At the HSE level, interstitial O complexed with interstitial N in 4H-carborundum (4H polytype, charge 0, spin 1/2, about Cs symmetry, nucleus: Si with 4 C at 1.84 to 1.89 Å, 2.67 Å from the atom with the most spin, mean of 2 alike) (remark: this charge is never the stable one) shows a N↑ − N↓ in the atom's Voronoi cell of 0.069 electrons, an integrated s spin density inside the atomic PAW sphere of 0.011 electrons, a p-projected spin magnetization within the atom's PAW sphere of 0.044 electrons and a d-orbital spin population in the atom's PAW sphere of 0.009 electrons. At the r2SCAN on HSE06 geometries level, W incorporated on the Hf sublattice in m-hafnium dioxide (charge +1, spin 1/2, about C1 symmetry, nucleus: Hf with 7 O at 2.03 to 2.24 Å, 3.3 Å from the atom with the most spin) shows a N↑ − N↓ in the atom's Voronoi cell of 0.001 electrons. According to r2SCAN on HSE06 geometries, a Co substitutional in elemental silicon (charge 0, spin 1/2, about C3v symmetry, nucleus: Si with 4 Si at 2.35 to 2.38 Å, 3.81 Å from the atom with the most spin, mean of 6 alike) (remark: not fully relaxed; may be spin-contaminated) has a N↑ − N↓ in the atom's Voronoi cell of -0.010 electrons. At the r2SCAN on HSE06 geometries level, interstitial H complexed with interstitial F in α-quartz silicon(IV) oxide (charge -1, spin 1/2, about C1 symmetry, nucleus: Si with 4 O at 1.66 to 1.72 Å and 1 F at 1.70 Å, 2.18 Å from the atom with the most spin) (remark: this charge is never the stable one) shows a N↑ − N↓ in the atom's Voronoi cell of 0.000 electrons.